First-principles data

We ran DFT-r2SCAN on the (11-20) alpha-sodium cobalt oxide surface (thickness t = 7.2 Å) (remark: doubtful: the run may have ended in a false, metastable or unconverged electronic or spin state) and found that its mean distance to the nearest neighbour is 1.993 Å, its distance between the film's outermost nuclei is 6.512 Å and its shortest distance between two atoms is 1.788 Å.

When the (010) surface of SrBiO2Br (P21/m) (4.2 Å film) is calculated with DFT-HSE06, the mean distance to the nearest neighbour is 2.321 Å, the distance between the film's outermost nuclei is 2.826 Å and the shortest distance between two atoms is 2.026 Å.

When the (001) lanthanum scandate surface (No. 11) (thickness t = 19.2 Å) is calculated with DFT-HSE06, the mean distance to the nearest neighbour is 2.088 Å, the distance between the film's outermost nuclei is 17.39 Å and the shortest distance between two atoms is 1.983 Å.

When the (110) surface of NaSrAs (F-43m) (15.1 Å film) is calculated with DFT-HSE06, the mean distance to the nearest neighbour is 3.059 Å, the distance between the film's outermost nuclei is 12.64 Å and the shortest distance between two atoms is 3.021 Å.

We ran DFT-r2SCAN on the (001) Ga4Ir2Sc3 surface (No. 12) (thickness t = 13.9 Å) and found that its mean distance to the nearest neighbour is 2.619 Å, its distance between the film's outermost nuclei is 12.52 Å and its shortest distance between two atoms is 2.473 Å.

We ran DFT-PBEsol on the (010) CoS4Ti2 surface (No. 12) (thickness t = 6.6 Å) and found that its mean distance to the nearest neighbour is 2.241 Å, its distance between the film's outermost nuclei is 5.346 Å and its shortest distance between two atoms is 2.120 Å.

We ran DFT-r2SCAN on the (110) Ni2W surface (No. 71) (thickness t = 10.6 Å) and found that its mean distance to the nearest neighbour is 2.522 Å, its distance between the film's outermost nuclei is 8.399 Å and its shortest distance between two atoms is 2.515 Å.

We ran DFT-r2SCAN on the (100) CaIrSn surface (No. 129) (thickness t = 4.4 Å) and found that its mean distance to the nearest neighbour is 2.699 Å, its distance between the film's outermost nuclei is 2.891 Å and its shortest distance between two atoms is 2.666 Å.

We ran DFT-r2SCAN on the (10-10) surface of ThPtIn (P-62m) (6.5 Å film) and found that its mean distance to the nearest neighbour is 2.862 Å, its distance between the film's outermost nuclei is 5.046 Å and its shortest distance between two atoms is 2.731 Å.

We ran DFT-r2SCAN on the (010) FeNi4Pt3 surface (No. 71) (thickness t = 7.5 Å) and found that its mean distance to the nearest neighbour is 2.526 Å, its distance between the film's outermost nuclei is 5.743 Å and its shortest distance between two atoms is 2.472 Å.

We ran r2SCAN+D3(BJ) on a sheet of BiPd5Se2 (No. 139) (3L) and found that its mean distance to the nearest neighbour is 2.570 Å, its height between the outermost atoms is 24.08 Å and its mean spacing of the layers is 8.696 Å.

We ran DFT-r2SCAN on the (100) surface of CrP2 (C2/m) (10.6 Å film) and found that its mean distance to the nearest neighbour is 2.303 Å, its distance between the film's outermost nuclei is 8.904 Å and its shortest distance between two atoms is 2.221 Å.

When the (110) surface of MgZrRhZn (F-43m) (6.8 Å film) is calculated with DFT-r2SCAN, the mean distance to the nearest neighbour is 2.700 Å, the distance between the film's outermost nuclei is 4.852 Å and the shortest distance between two atoms is 2.615 Å.

We ran DFT-r2SCAN on the (110) GaRu5Ti4 surface (No. 123) (thickness t = 4.3 Å) and found that its mean distance to the nearest neighbour is 2.495 Å, its distance between the film's outermost nuclei is 2.565 Å and its shortest distance between two atoms is 2.454 Å.

When the (110) Ru5SnTi4 surface (No. 123) (thickness t = 4.3 Å) is calculated with DFT-r2SCAN, the mean distance to the nearest neighbour is 2.493 Å, the distance between the film's outermost nuclei is 2.957 Å and the shortest distance between two atoms is 2.438 Å.

We ran DFT-r2SCAN on the (11-20) C4SiTiW2 surface (No. 156) (thickness t = 8.0 Å) and found that its mean distance to the nearest neighbour is 1.931 Å, its distance between the film's outermost nuclei is 7.229 Å and its shortest distance between two atoms is 1.793 Å.